Simulation summary

CoCuO3 [R-3] / MS-B86bl / electronic DOS in a window of about ±0.4 eV centered on the Fermi energy: 0.782 states/eV per atom
Hf2TiMoN2 [Amm2], point defect B_N (next to 4 Hf, 1 Mo and 1 Ti), sublattice concentration 1/8 / r2SCAN+SOC / electronic DOS in a window of about ±0.4 eV centered on the Fermi energy: 0.497 states/eV per atom
Cu8Au [Immm] / r2SCAN / electronic DOS in a window of about ±0.4 eV centered on the Fermi energy: 0.277 states/eV per atom
Ti3C2Si [P63/mmc], point defect Pb_Si, sublattice concentration 1/8 / PBEsol / electronic DOS in a window of about ±0.4 eV centered on the Fermi energy: 0.303 states/eV per atom
SrMg2Zn2 [I4/mmm], point defect Sr_Zn^×, 25-site supercell / r2SCAN / electronic DOS in a window of about ±0.4 eV centered on the Fermi energy: 0.557 states/eV per atom
Pd3Te8 [R-3] / r2SCAN / electronic DOS in a window of about ±0.4 eV centered on the Fermi energy: 0.504 states/eV per atom
TaMoS3Se [Cm] / r2SCAN / electronic DOS in a window of about ±0.4 eV centered on the Fermi energy: 0.475 states/eV per atom
Fe5Ga [C2/m], Zn substituting for Ga, 1 in 4 / r2SCAN+rVV10 / electronic DOS in a window of about ±0.4 eV centered on the Fermi energy: 0.538 states/eV per atom / spin polarization near the Fermi level: -38.14 % / net magnetic moment of the simulation cell (spin only): 52.34 μB / maximum local spin moment: 2.832 μB